## MnBi2Tl3Se6 (space group C2/m, monoclinic)
r2SCAN+rVV10 results
Tl 6s PDOS at E_F (states/eV/Tl atom): 0.14
Tl 6p PDOS at E_F (states/eV/Tl atom): 0.055
Bi 6s PDOS at E_F (states/eV/Bi atom): 0.029
Bi 6p PDOS at E_F (states/eV/Bi atom): 0.053
Mn 3d PDOS at E_F (states/eV/Mn atom): 0.52
Se 4p PDOS at E_F (states/eV/Se atom): 0.40

## IrKAsO6 (space group P312, trigonal)
r²SCAN results
n(K 3p) per atom summed over filled states: 6.0
VBM-referenced center of mass of the occupied K 3p partial DOS: -11.21 eV
n(Ir 5d) per atom summed over filled states: 6.1
VBM-referenced center of mass of the occupied Ir 5d partial DOS: -4.69 eV
n(As 4s) per atom summed over filled states: 0.7
VBM-referenced center of mass of the occupied As 4s partial DOS: -9.43 eV

## Ba2PbB2S6 (space group C2/m)
r2SCAN+rVV10 results
cell volume per atom: 24.6 Å3/atom

## CH3NH3AsO2·H2O (space group P2_1, monoclinic)
HSE results
computed bandgap: 5.15 eV

## AlInSr2Se5 (space group Cmc2_1, orthorhombic)
HSE results
computed bandgap: 2.18 eV

## RhPdTe3 (space group Cmc2_1, orthorhombic)
HSE results
computed bandgap: 0.00 eV

## PaCr2CdO8 (space group I-4m2, tetragonal)
r2SCAN+U results
spin splitting between the valence band edges: 2.23 eV
spin splitting between the conduction band edges: 0.86 eV

## VHg3Se2F6 (space group C2/m, monoclinic)
r2SCAN+U+rVV10 results
average partial charge on mercury by Bader partitioning: 0.69 e
average partial charge on vanadium by Bader partitioning: 2.44 e
average partial charge on selenium by Bader partitioning: -0.14 e
average partial charge on fluorine by Bader partitioning: -0.70 e

## La5As4Te (space group C2/m, monoclinic)
r2SCAN+rVV10 results
average partial charge on lanthanum by Bader partitioning: 1.64 e
average partial charge on arsenic by Bader partitioning: -1.73 e
average partial charge on tellurium by Bader partitioning: -1.31 e

## GaSbS3 (space group Pnma, orthorhombic)
r2SCAN+rVV10 results
E_above_hull: 33 meV atom⁻¹
cohesive energy E_c: 3.55 eV per atom
density ρ: 4.20 g/cm^3
energy of formation including the spin-orbit interaction: -0.529 eV per atom

## Sr14Nb6O29 (space group P1)
r2SCAN shifted to the HSE06 gap results
n at 589 nm along the indicatrix axis 61° from the crystallographic c axis: 1.95
n(589 nm) at 30° from the b axis: 1.96
n at 589 nm along the indicatrix axis 29° from the crystallographic c axis: 1.97

## NiZrAs (space group Pnma, orthorhombic)
r²SCAN results
magnitude of the Ni quadrupole coupling constant: 6.74 MHz
Ni NQR frequency ν_NQR (highest line): 3.41 MHz
principal component of the electric field gradient at the arsenic site: 8.37 ×10²¹ V/m²
arsenic electric field gradient (EFG) asymmetry parameter: 0.20
magnitude of the As quadrupole coupling constant: 62.9 MHz
As NQR frequency ν_NQR (highest line): 31.7 MHz

## TaNiSi (space group P21/m)
r²SCAN results
absorptive part of the interband relative permittivity at 3 eV: 18
absorptive part of the interband relative permittivity at 5 eV: 11

## GaCoTeO6 (space group P4_2nm, tetragonal)
r2SCAN+U results
K/G: 1.83
speed of longitudinal sound waves: 7.79 km s⁻¹
sound velocity v_T (shear mode): 4.38 km s⁻¹
mean sound speed: 4.87 km s⁻¹
Debye temperature θ_D: 674 K
κ_ph,min: 2.0 W/(m·K)

## boron trifluoride (space group P2_1/c, monoclinic)
r2SCAN+rVV10 shifted to the HSE06 gap results
direct absorption edge (α = 1 μm⁻¹): 11.86 eV
computed E_onset − E_g: 0.94 eV
direct absorption edge (α = 10 μm⁻¹): 12.34 eV
linear absorption coefficient (direct transitions, 589 nm): 0.00 per μm
theoretical maximum power conversion efficiency of a 0.5 μm thick solar cell from direct absorption: 0.0 %

## C10H30N4NiO6 (space group P-1, triclinic)
r2SCAN+rVV10 results
11 component of the elastic stiffness tensor in Voigt notation: 34.8 GPa
12 component of the elastic stiffness tensor in Voigt notation: 9.5 GPa
13 component of the elastic stiffness tensor in Voigt notation: 6.4 GPa
22 component of the elastic stiffness tensor in Voigt notation: 23.4 GPa
23 component of the elastic stiffness tensor in Voigt notation: 11.2 GPa
33 component of the elastic stiffness tensor in Voigt notation: 27.1 GPa

## As8Se9 (space group R-3m, rhombohedral)
HSE results
computed minimum direct energy gap: 0.12 eV
computed band gap with SOC: 0.00 eV

## Rh7Te (space group Fm-3m, cubic)
r²SCAN results
average partial charge on rhodium by Bader partitioning: -0.08 e
average partial charge on tellurium by Bader partitioning: 0.57 e

## HfFeZn2 (space group Cmcm)
r²SCAN results
magnetic polarization J: 0.37 T
spin polarization of the density of states at the Fermi level: 5 %

## HfI4 (space group C2/c)
r2SCAN+rVV10 results
E_above_hull: 0.0 meV atom⁻¹
cohesive energy E_c: 3.52 eV per atom
density ρ: 5.65 g/cm^3
energy of formation including the spin-orbit interaction: -1.009 eV per atom
experiment: cohesive energy 3.18 eV per atom (heats of formation), density 5.6 g/cm³, formation enthalpy -493.7 kJ/mol (298.15 K)

## ordered Ba0.5Sr0.5Ni (space group Amm2, orthorhombic)
r²SCAN results
Ba 5d PDOS at E_F (states/eV/Ba atom): 0.38
Sr 4d PDOS at E_F (states/eV/Sr atom): 0.27
Ni 3d PDOS at E_F (states/eV/Ni atom): 0.50

## ordered Rb0.5K0.5SbS2 (space group C2, monoclinic)
r2SCAN+rVV10 results
computed E_g^dir (with SOC): 1.76 eV

## InCrVF6 (space group P312)
r2SCAN+U results
m_h* (∥ c): 35 mₑ

## ScSe3 (space group Cmcm, orthorhombic)
r2SCAN+rVV10 results
n(Sc 3d) per atom summed over filled states: 1.7
mean energy of the filled scandium 3d states measured from the Fermi level: -2.69 eV
n(Se 4p) per atom summed over filled states: 4.3
mean energy of the filled selenium 4p states measured from the Fermi level: -3.29 eV

## Rh2Zn3Ga2 (space group C2/m)
r²SCAN results
wavelength at the reflectance minimum: 660 nm
R_min at the reflectivity dip: 45 %

## HfSe3O9 (space group Cc, monoclinic)
r²SCAN results
G: 21.5 GPa
E-modulus: 56.4 GPa
transverse contraction ratio: 0.31
density ρ: 4.49 g/cm^3
K: 46.7 GPa
universal anisotropy index (5G_V/G_R + K_V/K_R − 6): 0.85

## MgK2S2 (space group Ibam, orthorhombic)
r2SCAN+rVV10 results
principal component of the electric field gradient at the potassium site: -1.75 ×10²¹ V/m²
potassium electric field gradient (EFG) asymmetry parameter: 0.32
magnitude of the K quadrupole coupling constant: 2.55 MHz
K NQR frequency ν_NQR (highest line): 1.29 MHz
principal component of the electric field gradient at the magnesium site: -0.70 ×10²¹ V/m²
magnesium electric field gradient (EFG) asymmetry parameter: 0.49

## NH4Li2Be2F7 (space group Pnma, orthorhombic)
r²SCAN results
density ρ: 2.08 g/cm^3

## Ni3CoF8 (space group C222)
r2SCAN+U shifted to the HSE06 gap results
direct absorption edge (α = 1 μm⁻¹): 5.20 eV
computed E_onset − E_g: 0.19 eV
direct absorption edge (α = 10 μm⁻¹): 6.62 eV
linear absorption coefficient (direct transitions, 589 nm): 0.00 per μm
theoretical maximum power conversion efficiency of a 0.5 μm thick solar cell from direct absorption: 0.0 %

## Ta2FeSe4 (space group C2/m, monoclinic)
r²SCAN results
absolute value of the spin moment μ_S at the Fe site (SOC included): 3.23 Bohr magnetons

## Ga4Pd4Ba3 (space group I-43m, cubic)
r²SCAN results
wavelength at the reflectance minimum: 550 nm
R_min at the reflectivity dip: 41 %

## Bi2Sr3Se6 (space group R-3m, rhombohedral)
r2SCAN+rVV10 results
computed bandgap: 0.96 eV